First-principles data

Calculations on trigonal BaSi₂(112̄0) (10.1 Å slab) with PBEsol yield a ⟨dNN⟩ of 2.716 Å, a z_max − z_min of the slab's atomic positions of 8.727 Å and a separation of the closest pair of atoms of 2.354 Å.

With PBE, we obtain for the (100) surface of GaAl4As5 (space group Imm2) (6.1 Å film) a ⟨dNN⟩ of 2.470 Å, a z_max − z_min of the slab's atomic positions of 4.561 Å and a separation of the closest pair of atoms of 2.452 Å.

Calculations on Au1 Ca6 Mg1(100) (space group C2/m) (11.8 Å slab) with PBE yield a ⟨dNN⟩ of 3.000 Å, a z_max − z_min of the slab's atomic positions of 10.95 Å and a separation of the closest pair of atoms of 2.742 Å.

Calculations on beta-HgS(110) (space group F4̄3m) (22.9 Å slab) with r2SCAN yield a ⟨dNN⟩ of 2.528 Å, a z_max − z_min of the slab's atomic positions of 21.32 Å and a separation of the closest pair of atoms of 2.496 Å.

Calculations on ordered In₀.₆Al₀.₄P₀.₆As₀.₄(010) (space group Cm) (6.1 Å slab) with PBEsol yield a ⟨dNN⟩ of 2.430 Å, a z_max − z_min of the slab's atomic positions of 4.788 Å and a separation of the closest pair of atoms of 2.331 Å.

With PBE, we obtain for Al4 Ba1(100) (space group I4/mmm) (6.9 Å slab) a ⟨dNN⟩ of 2.876 Å, a z_max − z_min of the slab's atomic positions of 4.856 Å and a separation of the closest pair of atoms of 2.687 Å.

Calculations on Ir1 O5 W1(010) (space group Amm2) (5.9 Å slab) with PBEsol yield a ⟨dNN⟩ of 1.885 Å, a z_max − z_min of the slab's atomic positions of 4.747 Å and a separation of the closest pair of atoms of 1.822 Å.

Calculations on Al2 Co1 Ni2 Ti1(112̄0) (space group P3m1) (4.1 Å slab) with PBE yield a ⟨dNN⟩ of 2.398 Å, a z_max − z_min of the slab's atomic positions of 2.199 Å and a separation of the closest pair of atoms of 2.274 Å.